{"compound": "Au5InSi (gold indium silicide)", "space_group": "P4/mmm", "method": "r²SCAN", "formation energy [eV per atom]": -0.07}
{"compound": "NaLa16Cu15Sb32 (sodium lanthanum copper antimonide)", "space_group": "I-42m", "method": "r²SCAN", "formation energy [eV per atom]": -0.83}
{"compound": "NaGdO2 (sodium gadolinium oxide)", "space_group": "R-3m", "method": "r²SCAN", "formation energy [eV per atom]": -2.93}
{"compound": "intermetallic MnCo5Ga2", "space_group": "P4/mmm", "method": "r²SCAN", "formation energy [eV per atom]": -0.15}
{"compound": "Ga2GeTe", "space_group": "I-42d", "method": "r2SCANh", "formation energy [eV per atom]": -0.26}
{"compound": "Ta", "space_group": "P6_3/mmc", "system": "without spin polarization", "method": "r²SCAN", "formation energy [eV per atom]": 0.09}
{"compound": "Nb13V26C26O", "space_group": "R-3", "system": "no spin", "method": "r²SCAN", "formation energy [eV per atom]": -0.60}
{"compound": "BiAu8O4(AsO4)7", "space_group": "C2", "method": "r²SCAN", "formation energy [eV per atom]": -0.73}
{"compound": "Ti4Co4Ge7 (titanium cobalt germanide)", "space_group": "I4/mmm", "method": "GGA-PBEsol", "formation energy [eV per atom]": -0.60}
{"compound": "CuGe2P3", "space_group": "Cc", "method": "r2SCAN+rVV10", "formation energy [eV per atom]": -0.14}
{"compound": "NiCo3O8", "space_group": "R-3m", "method": "r2SCAN+U+rVV10", "formation energy [eV per atom]": -0.77}
{"compound": "LaCoB", "space_group": "P4/nmm", "method": "r2SCAN+rVV10", "formation energy [eV per atom]": -0.37}